First-principles data

We ran r2SCAN meta-GGA on Ir8Pd(110) (No. 139) (film thickness 11.5 Å) and found that its E_surf is 3.20 J/m2.

We ran HSE03 on MoPd4(10-11) (No. 166) (film thickness 9.5 Å) (remark: doubtful: it includes the strain energy of another functional's geometry) and found that its E_surf is 1.75 J/m2.

When SrRu2GeAs(100) (No. 107) (film thickness 6.3 Å) is calculated with r2SCAN meta-GGA, the E_surf is 1.63 J/m2.

When Y4Ag2ZnAl(10-10) (No. 166) (film thickness 4.4 Å) is calculated with r2SCAN meta-GGA, the E_surf is 1.21 J/m2.

When TaAs2(110) (No. 139) (film thickness 9.6 Å) is calculated with DFT (PBEsol), the E_surf is 0.84 J/m2.

We ran r2SCAN meta-GGA on Hf2ZrIrN(110) (No. 63) (film thickness 9.3 Å) and found that its E_surf is 2.23 J/m2.

When marcasite-type PtBi2(110) (film thickness 8.6 Å) is calculated with HISS+SOC (remark: doubtful: it includes the strain energy of another functional's geometry), the E_surf is 0.75 J/m2.

When ZrZn3(0001) (No. 194) (film thickness 6.5 Å) is calculated with PET-OMat-S (machine-learned potential), the E_surf is 1.37 J/m2.

We ran DFT-LDA on La3Ni2Si3(001) (No. 63) (film thickness 7.6 Å) (remark: doubtful: it includes the strain energy of another functional's geometry) and found that its E_surf is 1.47 J/m2.

When Co2PdNi(11-20) (No. 187) (film thickness 6.4 Å) is calculated with HSE06 hybrid DFT (remark: doubtful: it includes the strain energy of another functional's geometry), the E_surf is 1.01 J/m2.

We ran DFT (PBEsol) on InRhO3 perovskite(100) (film thickness 5.4 Å) and found that its E_surf is 1.50 J/m2.

When WAg(100) (No. 67) (film thickness 9.4 Å) is calculated with r2SCAN meta-GGA, the E_surf is 1.97 J/m2.

When hexagonal C40 TiSi2(0001) (film thickness 6.5 Å) is calculated with HSE06 hybrid DFT (remark: doubtful: it includes the strain energy of another functional's geometry), the E_surf is 2.11 J/m2.

When InAlAsSb(110) (No. 31) (film thickness 15.0 Å) is calculated with r2SCAN meta-GGA, the E_surf is 0.53 J/m2.

We ran HSEsol on ordered Hf0.5Ti0.5Ni(11-20) (No. 166) (film thickness 6.2 Å) (remark: doubtful: it includes the strain energy of another functional's geometry) and found that its E_surf is 2.27 J/m2.

When Pb4SnS5(110) (No. 12) (film thickness 7.8 Å) is calculated with DFT (PBEsol), the E_surf is 0.44 J/m2.

We ran PET-OMAD-S (machine-learned potential) on Ti3Ru2Cu(101) (No. 123) (film thickness 8.7 Å) and found that its E_surf is 2.55 J/m2.

We ran r²SCAN+SOC on IrRh2In4(10-11) (No. 166) (film thickness 7.7 Å) (remark: doubtful: it includes the strain energy of another functional's geometry) and found that its E_surf is 1.36 J/m2.

When CaZn(11-20) (No. 166) (film thickness 8.7 Å) is calculated with r2SCAN meta-GGA, the E_surf is 0.81 J/m2.

When Mn2Fe(100) (No. 12) (film thickness 8.6 Å) is calculated with MEAM (force field), the E_surf is 1.67 J/m2.

When the (010) surface of CsSnFBr2 (P21/m) (13.1 Å film) is calculated with PET-MAD-S 1.6 (machine-learned potential), the E_surf is 0.17 J/m2.

We ran SevenNet-l3i5+D3(BJ) (machine-learned potential) on Ca2CdO3(001) (No. 71) (film thickness 5.0 Å) and found that its E_surf is 1.84 J/m2.

When the (11-20) surface of SrYZn2Ga2 (P-3m1) (8.9 Å film) is calculated with WC (remark: doubtful: it includes the strain energy of another functional's geometry), the E_surf is 1.22 J/m2.

We ran LAK on Li2CaI4(110) (No. 12) (film thickness 13.0 Å) (remark: doubtful: it includes the strain energy of another functional's geometry) and found that its E_surf is 0.23 J/m2.

We ran SevenNet-l3i5 (machine-learned potential) on BaAu2VSe4(001) (No. 23) (film thickness 8.3 Å) and found that its E_surf is 0.11 J/m2.

When SmPdP(11-20) (No. 194) (film thickness 6.2 Å) is calculated with DFT (PBEsol), the E_surf is 1.45 J/m2.

When Rh2CoAl3(110) (No. 123) (film thickness 8.3 Å) is calculated with HISS (remark: doubtful: it includes the strain energy of another functional's geometry), the E_surf is 2.19 J/m2.

We ran r2SCAN meta-GGA on AgCuAl2Se4(100) (No. 121) (film thickness 5.6 Å) and found that its E_surf is 0.92 J/m2.

We ran HISS on TaMo2(110) (No. 123) (film thickness 6.7 Å) (remark: doubtful: it includes the strain energy of another functional's geometry) and found that its E_surf is 3.53 J/m2.

When Ca6PdAu5(010) (No. 65) (film thickness 7.5 Å) is calculated with r2SCAN meta-GGA, the E_surf is 0.69 J/m2.

We ran HISS on Ti7Rh(100) (No. 71) (film thickness 7.7 Å) (remark: doubtful: it includes the strain energy of another functional's geometry) and found that its E_surf is 2.19 J/m2.

When NbPd2(110) (No. 139) (film thickness 7.1 Å) is calculated with HSEsol (remark: doubtful: it includes the strain energy of another functional's geometry), the E_surf is 2.08 J/m2.